DFT results

compound; method; distance to the closest W atom at the energetically most favorable site [Å]; vertical adatom height in the most favourable adsorption site, referenced to the clean surface's outermost atom [Å]; QTAIM (Bader) charge at the minimum-energy site [e]; absolute Hirshfeld spin moment of the adatom at its most stable site [μ_B]
lone F ad-atom on W(110); r²SCAN+rVV10; 2.12; 1.67; -0.73; 0.00